{"formula": "triclinic Cu2 S1 Se5 Sn2 Y2", "sg": "P1", "xc": "r2SCAN meta-GGA", "bulk modulus [GPa]": 38}